| compound | symmetry | method | result |
|---|---|---|---|
| YNiCu4 | P-6m2 | r²SCAN | ρ 7.83 g/cm^3; signed distance to the hull of all other phases (positive above) -5 meV/atom; cohesion energy 4.28 eV/atom; density of states at the Fermi level 0.53 per eV per atom |
| CdI2-type rhodium ditelluride | - | r2SCAN+rVV10 | magnetization M 0.00 Bohr magnetons per atom |